Simulation summary

At the r2SCAN+D4 level, the (-111) triclinic Ag8C31N24S surface in P1, #1 shows an E_surf of 0.2 J/m2.
According to r2SCAN+U+rVV10, the (110) orthorhombic TiO(NO3)2 surface in I212121, #24 has an E_surf of 0.5 J/m2.
At the DFT (r2SCAN) level, the (001) surface of BaCaBe4N4 in P4/nbm shows an E_surf of 0.9 J/m2.
According to DFT (r2SCAN), the (112) orthorhombic BaMg2Pd surface in Cmcm, #63 has an E_surf of 0.7 J/m2.
At the DFT (LDA) level, the (001) orthorhombic SrCa2CuZn2Si3 surface in Cmcm, #63 shows an E_surf of 1.2 J/m2.
According to r2SCAN+U, the (010) surface of GeMoO4 in P21212 has an E_surf of 1.4 J/m2.
At the r2SCAN+rVV10 level, the (310) cubic Sr2In2S3 surface in I213, #199 shows an E_surf of 0.6 J/m2.
According to DFT (r2SCAN), a (010)-oriented surface of edgarbaileyite (Hg6Si2O7) has an E_surf of 0.2 J/m2.
According to r2SCAN+U, the (1-10) surface of Ba9Ca3La4Fe8O30 in P1 (remark: may be polar) has an E_surf of 1.1 J/m2.
At the DFT (r2SCAN) level, the (11-1) surface of Na8SrZnW2N8 in C2 (remark: may be polar) shows an E_surf of 0.7 J/m2.
According to DFT (r2SCAN), the (100) surface of Zr5Ge3 in I4/mcm has an E_surf of 1.9 J/m2.
According to DFT (r2SCAN), the (100) tetragonal Fe4Pt3Au surface in I4/mmm, #139 has an E_surf of 2.1 J/m2.
According to DFT (r2SCAN), the (103) chalcopyrite MgSiP2 surface has an E_surf of 1.0 J/m2.
According to DFT (r2SCAN), the (10-10) surface of Ru2PtSn6 in P-3m1 has an E_surf of 0.9 J/m2.
At the DFT (r2SCAN) level, the (010) orthorhombic Sc2ZnTe surface in Cmcm, #63 shows an E_surf of 0.1 J/m2.
At the r2SCAN+rVV10 level, the (100) surface of BaSr3Ti4O12 in Im-3m shows an E_surf of 1.6 J/m2.
At the DFT (r2SCAN) level, the (100) surface of HfSn4O10 in Cmmm shows an E_surf of 1.3 J/m2.
At the DFT (r2SCAN) level, the (001) triclinic Hf7AsO16 surface in P1, #1 shows an E_surf of 1.2 J/m2.
At the r2SCAN+rVV10 level, the (11-1) monoclinic SnGe9 surface in P2/c, #13 shows an E_surf of 1.2 J/m2.
At the DFT (r2SCAN) level, the (11-1) monoclinic Os4ZnGa6Si surface in P2, #3 (remark: may be polar) shows an E_surf of 1.8 J/m2.
According to DFT (r2SCAN), the (100) surface of rock-salt LaAs in Fm-3m has an E_surf of 0.6 J/m2.
According to r2SCAN+rVV10, the (101) orthorhombic Cs2TeO4 surface in Pnma, #62 has an E_surf of 0.3 J/m2.
At the DFT (r2SCAN) level, the (310) surface of KRu4Sb12 in Im-3 shows an E_surf of 0.8 J/m2.
At the DFT (r2SCAN) level, the (111) orthorhombic WO2 surface shows an E_surf of 1.5 J/m2.